Computed values

Within PBEsol on HSE06 geometries, O-site S neighboring an O vacancy (S_O–V_O) in monoclinic hafnium(IV) oxide (P21/c) (charge +1, spin 1/2, on the O site with 3 Hf at a mean 2.08 Å and the O site with 3 Hf at a mean 2.08 Å, about C1 symmetry, nucleus: Hf with 5 O at 2.07 to 2.16 Å and 1 S at 2.37 Å, 3.56 Å from the atom with the most spin) (remark: hardly checked against measurements for such a metal; the orbital term is left out, and may be large; the isotropic part lacks core polarization) is found to have a ¹⁷⁷Hf Fermi contact hyperfine interaction of 13.4 MHz and a dipolar ¹⁷⁷Hf hyperfine coupling constant T (A∥ = a_iso + 2T) of 5.28 MHz.